Calculated properties

compound  symmetry  system  functional  remark  result
Ga5As4Sb  Imm2  +0.5% biaxial strain in the (010) plane  GFN1-xTB (tight binding)  -  E_strain 0.420 meV/atom; average in-plane stress (σxx + σyy)/2 (tensile > 0) 0.538 GPa
Si2AsP  -  sheet, +2% biaxial strain in its plane  PBE  -  E_strain 7.436 meV/atom; average in-plane stress σ2D (+ tensile, − compressive) 1.864 N/m
cubic perovskite SrTiO3  -  -0.5% biaxial strain in the (001) plane  SevenNet-l3i5+D3(BJ) (machine-learned potential)  -  E_strain 0.673 meV/atom; average in-plane stress (σxx + σyy)/2 (tensile > 0) -1.817 GPa
Cd2Zn2S3Se  P3m1  +3% biaxial strain in the (0001) plane  Stillinger-Weber (force field)  -  E_strain 15.99 meV/atom; average in-plane stress (σxx + σyy)/2 (tensile > 0) 3.255 GPa
TaCoW2  F-43m, cubic  +1% biaxial strain in the (001) plane  EAM (force field)  not the ground state  E_strain 2.477 meV/atom; average in-plane stress (σxx + σyy)/2 (tensile > 0) 2.566 GPa
alpha-quartz SiO2  -  +1.2% biaxial strain in the (0001) plane  non-SCC DFTB (tight binding)  -  E_strain 0.822 meV/atom; average in-plane stress (σxx + σyy)/2 (tensile > 0) 0.869 GPa
zinc-blende CdTe  F-43m, cubic  +1% uniaxial strain along [111], other dimensions held  PET-OMAD-S+D3(BJ) (machine-learned potential)  -  E_strain 0.700 meV/atom; applied uniaxial stress (σ > 0 for tension) 0.668 GPa
Sn9Si3O16  C222  +3% biaxial strain in the (001) plane, other dimensions held  PET-MAD-S 1.6 (machine-learned potential)  -  E_strain 12.82 meV/atom; average in-plane stress (σxx + σyy)/2 (tensile > 0) 4.481 GPa